Calculated properties

* amorphous Si3N4 with 4.3 NH2 and 4.3 NH per nm², surface N atom (bonded to 2 H and Si, and to Hf of the adsorbate; 0.1 Å above the adsorbate-free surface's top heavy atom) beside intact adsorbed HfBr4, coverage 0.86 per nm²: HSE06 ΔSCF on r²SCAN+rVV10 geometries (remark: its lab check passed, but had no case like this; one small patch, and a learned potential made the glass; the surface is metastable, as it has a lower form; at best metastable, as a reacted form is lower) E_B(N 1s) (adsorbate-free surface E_vac = 0, calibrated to one experimental line) 403.41 eV, N 1s binding energy shift relative to the substrate peak 2.33 eV
* gaseous Ni(acac), name: (acetylacetonato)nickel: r²SCAN-D4//ωB97X-D3(BJ) (remark: not checked against measurements) IP_vert 7.22 eV, adiabatic ionization potential 7.10 eV, EA_vert 0.47 eV, EA_adiab 0.51 eV, anion VDE 0.87 eV
* a-InGaZnO₄, Zn atom (neighbours O at 1.88, 1.92, 2.06 and 2.08 Å; nearest metal Zn at 3.03 Å; 2.51 Å from the defect) at interstitial H (charge +1; as a hydroxyl; nearest metals Zn at 2.5 Å, Ga at 2.5 Å, In at 2.6 Å, In at 3.4 Å and In at 3.4 Å): HSE06 on r²SCAN geometries (remark: such values missed their lab check; a learned potential made the glass) electric quadrupole interaction constant C_Q(⁶⁷Zn) -31.1 MHz, EFG asymmetry parameter η 0.53
* wurtzite AlN, substitutional germanium on the aluminum site (Ge_Al), spin magnetic moments of 1 and 0 μB in charge states 0 and -1, respectively: HISS (remark: one charge is never the lowest (negative U); such values missed their lab check) E_abs for electron photoemission to the conduction band from q = -1 (vertical) 3.30 eV, vertical photoluminescence energy for hole capture at charge -1 3.32 eV
* amorphous In-Ga-Zn-O (In:Ga:Zn = 1:3:6), O atom (bonded to 2 In and 1 Zn; 3.52 Å from the defect) at interstitial H (charge -1; as H on metal; nearest metals Ga at 1.6 Å, Zn at 2.1 Å, In at 2.7 Å, Zn at 3.2 Å and Ga at 3.3 Å): r2SCAN meta-GGA (remark: such values missed their lab check; a learned potential made the glass; usually not the lowest form at this charge; includes a lasting rearrangement of the glass) ¹⁷O NMR quadrupolar coupling parameter C_Q 5.14 MHz, EFG asymmetry parameter η 0.50
* cyclo[CH(CH2CH3)CH2CH2CH2CH2] adsorbed on Si-terminated NiSi2(111): detailed balance with unit sticking on optB88-vdW//rev-vdW-DF2 (remark: the same calculation in rev-vdW-DF2 missed its lab check on binding energies) log10 of the desorption rate constant in s⁻¹ at 200 °C 10.1, log10 of the desorption rate constant in s⁻¹ at 300 °C 11.2, log10 of the desorption rate constant in s⁻¹ at 400 °C 11.9
* 4H-SiC, pair made of substitutional germanium on the silicon site and a vacancy on the carbon sublattice (Ge_Si–V_C), 4H polytype, charge -1, spin 1/2, on the hexagonal site of C and the hexagonal site of Si, about C1 symmetry, nucleus: Si with 3 C at 1.91 to 2.02 Å and 1 Si at 2.56 Å, 2.96 Å from the atom with the most spin: DD-PBE0 on HSE06 geometries (remark: the isotropic part lacks core polarization) ²⁹Si isotropic hf coupling (A_xx + A_yy + A_zz)/3 12.1 MHz, A_dip(²⁹Si) (A∥ = A_iso + 2A_dip) -2.00 MHz
* BH₂Cl(ads) → BH₂(ads) + Cl(ads) on the W(110) surface: rev-vdW-DF2 stretched B-Cl bond length in the TS geometry (bond breaking) 2.29 angstrom, magnitude of the imaginary vibrational wavenumber at the saddle point, slab kept rigid 239 cm⁻¹, net Bader charge of the adsorbate at the transition state -0.98 e, zero-point vibrational energy correction to the forward reaction barrier -0.05 eV
* gas-phase dissociative electron attachment e⁻ + Htriaz → (CH3)2CHNHNNC(CH3)2 + H⁻, parent molecule: 1,3-diisopropyltriazene: B2GP-PLYP-D3(BJ)//ωB97X-D3(BJ) (remark: not checked against measurements) thermochemical threshold E_th(0 K) 2.77 eV
* O at the asymmetric 52.2° grain boundary (3 -4 0)/(2 -11 10) (Σ75) in fcc Rh, energetically lowest configuration sampled, 1.85 solute atoms per square nanometre: DFT (PBEsol) (remark: not checked against measurements; the solute changed the boundary's structure) Ē_seg per solute atom from the most stable bulk Rh site, negative if bound -1.96 eV
* wurtzite GaN co-doped with Ca (8.33% of cation sites) and Si (8.33% of cation sites), (0001) film, biaxial strain ε = -2%, one quasi-random cation arrangement in a Ga₄₀Ca₄Si₄N₄₈ cell: r2SCAN meta-GGA (remark: the same calculation in HSE06 missed its lab check) calculated electronic band gap (counting any defect levels) 2.1 eV
* bixbyite In2O3 (Ia-3), Ti on In's site next to interstitial O, charge 0, spin 1/2, on the In site with 6 O at a mean 2.19 Å, about C1 symmetry, nucleus: Ti with 7 O at 1.85 to 2.23 Å, part of the defect, 1.85 Å from the atom with the most spin: PBEsol on HSE06 geometries (remark: this charge is never the stable one) N↑ − N↓ in the atom's Voronoi cell -0.036 electrons
* bare Pt(111), reaction Hf(NMe2)4 → C8H23HfN4* + H* (by C-H scission; Hf(NMe2)4 = tetrakis(dimethylamido)hafnium) at a full inhibitor layer of butanethiol (bound by BuSH → C4H9S* + ½ H2; 5.4 per nm²), 1.67 nm² cell: rev-vdW-DF2//r²SCAN+rVV10 (remark: not checked against measurements; a product has no bond to the surface, and might desorb; a surface atom is drawn up, over an unknown barrier) reaction energy with the products still adsorbed, referenced to the separated reactants 1.46 eV
* the reaction Al(N(CH3)2)2(acac)* → Al(N(CH3)2)(acac)* + N(CH3)2* on Al/Ir-terminated IrAl(110), acac: acetylacetonate: r²SCAN+rVV10//rev-vdW-DF2 (remark: the same calculation in rev-vdW-DF2 missed its lab check) activation barrier relative to the adsorbed reactant 0.84 eV, apparent activation energy relative to the gas-phase reactant -2.28 eV
* neutral S atom interacting with a neutral Sb atom in vacuum, lowest potential curve found, separated-atom asymptote set to zero: scalar-relativistic ωB97M-V (remark: not checked against measurements) interatomic potential energy U(r) at r = 1.2 Å 60.58 eV, interatomic potential energy U(r) at r = 1.3 Å 39.84 eV, interatomic potential energy U(r) at r = 1.4 Å 25.17 eV, interatomic potential energy U(r) at r = 1.5 Å 14.89 eV, interatomic potential energy U(r) at r = 1.6 Å 7.838 eV, interatomic potential energy U(r) at r = 1.8 Å 0.072 eV
* neutral Na atom interacting with a neutral Zr atom in vacuum, lowest potential curve found, separated-atom asymptote set to zero: scalar-relativistic ωB97M-V (remark: not checked against measurements) interatomic potential energy U(r) at r = 1.8 Å 4.184 eV, interatomic potential energy U(r) at r = 2 Å 2.061 eV, interatomic potential energy U(r) at r = 2.2 Å 0.910 eV, interatomic potential energy U(r) at r = 2.4 Å 0.229 eV, interatomic potential energy U(r) at r = 2.6 Å -0.164 eV, interatomic potential energy U(r) at r = 2.8 Å -0.377 eV
* densified vitreous SiO₂, reaction Si-O + H2O → Si-OH + H-O of one molecule with one Si-O bond, one typical bond, r = 1.61 Å, θ(Si–O–Si) = 143°, nearest neighbors of attacked Si: 4 O, of leaving O: 2 Si: r²SCAN+rVV10 (remark: barely checked against measurements; the glass is a bond-switching model; other bonds change too; probably about 0.2 eV too low, to judge by coupled cluster on molecules; includes the molecule's move from another atom, where it may react more easily) energy barrier relative to the most stable pre-reaction complex at the bond 1.24 eV
* CHNH₂* dissociation to CHNH* + H* on the NiAl(110) surface exposing both Al and Ni: optB88-vdW//rev-vdW-DF2 (remark: the same calculation in rev-vdW-DF2 missed its lab check) activation barrier relative to the adsorbed reactant 1.04 eV
* gaseous Ti(NH2)2(NMe2), name: diamido(dimethylamido)titanium: ωB97M-V without VV10//ωB97X-D3(BJ) total dipole moment 0.28 D
* monoclinic HfO₂ (P2₁/c), pair made of substitutional fluorine on the oxygen site and an interstitial fluorine atom (F_O–Fᵢ), charge -1, spin 1/2, on the O site with 3 Hf at a mean 2.08 Å, about C1 symmetry, nucleus: Hf with 6 O at 2.12 to 2.23 Å and 2 F at 2.30 to 2.65 Å, with the most spin: HSE06 hybrid DFT (remark: hardly checked against measurements for such a metal; the orbital term is left out, and may be large; the isotropic part lacks core polarization) principal component of A(¹⁷⁷Hf) with the smallest absolute value -0.62 MHz, principal component of A(¹⁷⁷Hf) with the second-largest magnitude -18.8 MHz, largest-magnitude principal value of the ¹⁷⁷Hf hyperfine tensor -23.9 MHz
* reaction Co(acac)* + H* → Co* + Hacac* on Co(0001), Hacac: acetylacetone (enol), acac: acetylacetonate: r²SCAN+rVV10//rev-vdW-DF2 (remark: the same calculation in rev-vdW-DF2 missed its lab check; only an estimate, as no saddle converged) ΔE‡ from the separately adsorbed reactants 1.40 eV
* bare Cu(111), C atom (bonded to 3 H and Si; one of 3 alike) of intact adsorbed SiMe3(NMe2), coverage 1.14 per nm²: PBEsol ΔSCF on r²SCAN+rVV10 geometries (remark: its lab check passed, but had no case like this; the hole is probably overscreened in this small cell) C 1s binding energy (referenced to the Fermi level, calibrated to one measured line) 284.09 eV
* interstitial C near SiO₂ on the (0001) and (000-1) faces of 4H-SiC, 0.5 Å into the 4H-SiC from interface 1, the Si face, (0001), of 4H-SiC against SiO2, bonded to 2 C + 1 Si at charge +2, bonded to 1 C + 3 Si at charge -2, Fermi level at the VBM of 4H-SiC, against graphite: r2SCAN meta-GGA (remark: one site in one model; not checked against measurements) ΔH_f (q = +2) 3.84 eV, ΔH_f (q = +1) 4.10 eV, ΔH_f (q = 0) 5.00 eV
* reaction Ta((CH3)3CNH)(NH)* → Ta((CH3)3CNH2)N* on N-terminated ε-TaN(10-11): RPBE//rev-vdW-DF2 (remark: this method puts whole depositions too far uphill) ΔE_rxn (species adsorbed separately) 0.23 eV